With r2SCAN+SOC, we obtain for a neutral platinum-on-yttrium antisite in Y2RhPt5 [Pbam] (32 atoms per supercell, pure elements as reference) (remark: doubtful: it includes the strain energy of another functional's geometry) a formation energy of 4.1 eV.
Calculations on Ca4Pd3Zn [Pmm2] with optB88-vdW yield a calculated band gap of 0.0 eV.
Calculations on Fr3OI [P63/mmc] with r²SCAN yield a lattice constant a of 8.299 Å, a lattice constant c of 7.302 Å, a density of 6.191 g/cm³, a mean distance to the nearest neighbour of 3.146 Å and a shortest distance between two atoms of 2.895 Å.
With r²SCAN, we obtain for a neutral bismuth-on-arsenic antisite in Sc4AsSb2Bi [P2/m] (32-atom supercell) a density of states within about 0.4 eV of the Fermi level of 0.171 states/eV per atom.
Calculations on a neutral silver vacancy in Sc4Ir3Ag [P4/mmm] (32 atoms per supercell, pure elements as reference) with r²SCAN yield a formation energy of 1.1 eV.
With r²SCAN, we obtain for Cd2SiGeO6 [R3] an energy of mixing from CdSiO3 and CdGeO3 in the R-3 structure of 5.236 meV/atom.
With HSEsol, we obtain for a (11-20) slab of SrNiSi2 (around 10 Å in thickness, indices relative to the ordered structure's axes, outermost Ni exchanged for Pd) a calculated band gap of 0.0 eV.
With SOGGA, we obtain for a substitutional iron impurity at the titanium site in TiS2 (titanium disulfide) [I41/amd] (1 in every 8 substituted) (remark: doubtful: the moment doesn't fit the electron count, so bands are partly filled on this k-mesh) a net spin moment of the cell of 1.892 μB and a largest spin moment on one atom of 1.554 μB.
Calculations on a (0001)-oriented surface of Ag6Al [R-3] (7.0 Å thick film) with GGA-PBEsol yield a work function of 4.7 eV.
With HSE06, we obtain for In2BiSbO4 [P2/m] a calculated band gap of 0.0 eV.
With GGA-PBEsol, we obtain for a (110)-oriented surface of La4SbSe2S [Imma] (12.2 Å thick film) a density of states within about 0.2 eV of the Fermi level of 0.565 states/eV per atom.
Calculations on a (11-20)-oriented surface of Na4HgP2 [R-3m] (5.0 Å thick film) with revTPSS (remark: doubtful: it includes the strain energy of another functional's geometry) yield a surface energy of 0.3 J/m².
With GGA-PBEsol, we obtain for a (100) slab of Ta3V2C5 (film thickness ~9 Å, {211}-oriented with respect to the parent cubic axes, Nb in place of the outermost Ta) a mean distance to the nearest neighbour of 2.018 Å, a height between the outermost atoms of 7.549 Å and a distance from a replaced site to the nearest atom of the rest of the film of 1.956 Å.
Calculations on Cs4BeAsP [R3m] with GGA-PBEsol yield a volume of 40 Å³ per atom.
Calculations on ScZr2Fe [Pnma] with SevenNet-l3i5 (machine-learned potential) yield a formation energy of -0.1 eV per atom.
With r²SCAN, we obtain for a (010)-oriented surface of FeCoSi [Pnma] (5.6 Å thick film) a work function of 4.9 eV.